Formula	System	Method	Remark	Result
reaction Ru(chd)(CO)3* → Ru(chd)(CO)2* + CO* on Ru(0001)	chd: 1,3-cyclohexadiene	harmonic transition-state theory on r2SCAN+rVV10//rev-vdW-DF2	the same calculation in rev-vdW-DF2 missed its lab check on barriers	log10 k_fwd (s⁻¹) at 200 °C 10.7; log10 k_fwd (s⁻¹) at 300 °C 11.2; log10 k_fwd (s⁻¹) at 400 °C 11.5; log10 of the reverse rate constant in s⁻¹ at 300 °C, per site at unit coverages 5.3; log10 of the reactive uptake coefficient per gas-surface collision at T = 300 °C 0.0
the reaction MoOF* → MoF* + O* on Mo(110) precovered with 8.9 C per nm²	1.12 nm² cell	harmonic transition-state theory on rev-vdW-DF2	this method missed its lab check on clean surfaces' barriers; the surface itself rearranges; the layer rearranges into a higher form than its reference, and a lower one may exist; an adsorbed state may be short-lived; the layer has a lower arrangement that the search missed; may include a further rebuilding of the surface	log10 k_fwd (s⁻¹) at 200 °C 10.5; log10 k_fwd (s⁻¹) at 300 °C 10.9; log10 k_fwd (s⁻¹) at 400 °C 11.2